* AgCuAu2Sn2 (No. 71), -1% biaxial strain in the (010) plane: GGA-PBE lattice parameter a 3.987 angstrom, unit-cell parameter b 4.332 angstrom, c 13.71 angstrom, density 11.26 g/cm³, mean nearest-neighbour (NN) spacing 2.757 angstrom, shortest Sn nearest-neighbour distance 2.771 angstrom
* Nb3V2N5 (No. 38), +1% biaxial strain in the (100) plane: GGA-PBEsol lattice parameter a 2.763 angstrom, unit-cell parameter b 14.41 angstrom, c 4.989 angstrom, density 7.533 g/cm³, mean nearest-neighbour (NN) spacing 2.142 angstrom, shortest Nb nearest-neighbour distance 2.184 angstrom
* Na8MnO6 (No. 185): PBE+U lattice parameter a 6.344 angstrom, c 12.87 angstrom
* LaCr7O12 (No. 12): PBE+U lattice parameter a 10.54 angstrom, unit-cell parameter b 7.526 angstrom, c 7.515 angstrom, lattice angle β of the conventional cell 134.3 degrees
* PbSnO2Se (No. 107), at 6 GPa: GGA-PBEsol lattice parameter a 3.665 angstrom, c 12.04 angstrom, density 8.969 g/cm³, mean nearest-neighbour (NN) spacing 2.349 angstrom, shortest Sn nearest-neighbour distance 2.122 angstrom, longest Sn bond length in the first coordination shell 2.122 angstrom
* MnFeNi6 (P4/mmm), -0.75% biaxial strain in the (110) plane: GGA-PBEsol lattice parameter a 3.492 angstrom, c 13.92 angstrom, density 9.056 g/cm³, mean nearest-neighbour (NN) spacing 2.448 angstrom, shortest Mn nearest-neighbour distance 2.454 angstrom, longest Mn bond length in the first coordination shell 2.491 angstrom
* MnFe3 (No. 10): GGA-PBEsol lattice parameter a 2.389 angstrom, unit-cell parameter b 3.942 angstrom, c 4.625 angstrom, density 8.610 g/cm³, mean nearest-neighbour (NN) spacing 2.389 angstrom, lattice angle β of the conventional cell 99.92 degrees
* WNbSe2Te2 (No. 156), -1.6% biaxial strain in the (0001) plane: rev-vdW-DF2 lattice parameter a 3.439 angstrom, c 27.17 angstrom, density 8.233 g/cm³, mean nearest-neighbour (NN) spacing 2.652 angstrom, shortest Se nearest-neighbour distance 2.558 angstrom, longest Se bond length in the first coordination shell 2.605 angstrom
* SnPbGe2 (No. 25), -2.4% biaxial strain in the (100) plane: GGA-PBEsol lattice parameter a 4.397 angstrom, unit-cell parameter b 4.308 angstrom, c 6.200 angstrom, density 6.662 g/cm³, mean nearest-neighbour (NN) spacing 2.603 angstrom, shortest Pb nearest-neighbour distance 2.691 angstrom
* Ga5AlP2As4 (No. 146): GGA-PBEsol lattice parameter a 6.822 angstrom, c 19.48 angstrom, density 4.677 g/cm³, mean nearest-neighbour (NN) spacing 2.397 angstrom, shortest Ga nearest-neighbour distance 2.373 angstrom, longest Ga bond length in the first coordination shell 2.462 angstrom
* SrNbO3 (P4/mbm): DFT-LDA lattice parameter a 5.605 angstrom, c 4.010 angstrom, density 6.023 g/cm³, mean nearest-neighbour (NN) spacing 2.128 angstrom, shortest Nb nearest-neighbour distance 2.002 angstrom, longest Nb bond length in the first coordination shell 2.005 angstrom
* Li6CS (No. 187): GGA-PBEsol (remark: doubtful) lattice parameter a 3.970 angstrom, c 7.172 angstrom, mean nearest-neighbour (NN) spacing 2.167 angstrom, longest C bond length in the first coordination shell 2.525 angstrom
* Ta3CN2 (Imm2), +3% biaxial strain in the (001) plane: GGA-PBEsol lattice parameter a 5.994 angstrom, unit-cell parameter b 9.278 angstrom, c 5.150 angstrom, density 13.52 g/cm³, mean nearest-neighbour (NN) spacing 2.095 angstrom, shortest C nearest-neighbour distance 2.091 angstrom
* In3GaSbP3 (No. 160), -1.5% biaxial strain in the (0001) plane: DFT-LDA lattice parameter a 8.175 angstrom, c 10.34 angstrom, density 5.236 g/cm³, mean nearest-neighbour (NN) spacing 2.456 angstrom, shortest Sb nearest-neighbour distance 2.572 angstrom, longest Sb bond length in the first coordination shell 2.690 angstrom
* B1 TiC, at 10 GPa: r²SCAN lattice parameter a 4.282 angstrom, density 5.067 g/cm³, mean nearest-neighbour (NN) spacing 2.141 angstrom, shortest Ti nearest-neighbour distance 2.141 angstrom, longest Ti bond length in the first coordination shell 2.141 angstrom, ΔV/V -3.510 % [experimental value: TiC (NaCl type, Fm-3m) at ambient pressure: a = 4.319 Å; TiC (face-centred cubic, Fm-3m) at ambient pressure: density 4.93 g/cm³ (298 K)]
* InGaSe2, sheet: GGA-PBE lattice parameter a 3.943 angstrom, mean nearest-neighbour (NN) spacing 2.592 angstrom, vertical distance between the top and bottom atoms 5.123 angstrom
* WAg (No. 67): GGA-PBEsol lattice parameter a 3.145 angstrom, unit-cell parameter b 4.430 angstrom, c 9.274 angstrom, density 14.99 g/cm³, mean nearest-neighbour (NN) spacing 2.706 angstrom
* SrPbZrTiO6 (No. 6): GGA-PBE lattice parameter a 4.255 angstrom, unit-cell parameter b 4.056 angstrom, c 8.073 angstrom, density 6.316 g/cm³, mean nearest-neighbour (NN) spacing 2.062 angstrom, lattice angle β of the conventional cell 90.03 degrees
* SrInGe (No. 62), +3% uniaxial strain along [100]: GGA-PBEsol lattice parameter a 7.734 angstrom, unit-cell parameter b 4.433 angstrom, c 9.325 angstrom, density 5.714 g/cm³, mean nearest-neighbour (NN) spacing 2.957 angstrom, shortest Sr nearest-neighbour distance 3.263 angstrom
* Au4Ag (No. 12), +1% uniaxial strain along [010]: GGA-PBEsol lattice parameter a 9.523 angstrom, unit-cell parameter b 2.916 angstrom, c 7.028 angstrom, density 17.57 g/cm³, mean nearest-neighbour (NN) spacing 2.860 angstrom, shortest Au nearest-neighbour distance 2.857 angstrom
* InGa3Sb4 (No. 215), -2.25% biaxial strain in the (111) plane: GGA-PBE lattice parameter a 6.245 angstrom, density 5.535 g/cm³, mean nearest-neighbour (NN) spacing 2.682 angstrom, shortest In nearest-neighbour distance 2.786 angstrom, longest In bond length in the first coordination shell 2.807 angstrom, out-of-plane strain normal to (111) 1.203 %
* Ga2Al2P3As (No. 38), -2.4% uniaxial strain along [010]: GGA-PBE lattice parameter a 3.939 angstrom, unit-cell parameter b 7.682 angstrom, c 11.23 angstrom, density 3.530 g/cm³, mean nearest-neighbour (NN) spacing 2.378 angstrom, shortest Al nearest-neighbour distance 2.357 angstrom
* HfMoCo2Si2 (No. 26): GGA-PBE lattice parameter a 3.688 angstrom, unit-cell parameter b 7.048 angstrom, c 6.217 angstrom, density 9.219 g/cm³, mean nearest-neighbour (NN) spacing 2.393 angstrom, shortest Si nearest-neighbour distance 2.245 angstrom
* Li4HfCO6 (No. 5), at 16 GPa: r²SCAN lattice parameter a 9.033 angstrom, unit-cell parameter b 5.370 angstrom, c 5.334 angstrom, density 4.869 g/cm³, mean nearest-neighbour (NN) spacing 1.636 angstrom, average distance from the Hf site to its 5 nearest neighbors 1.998 angstrom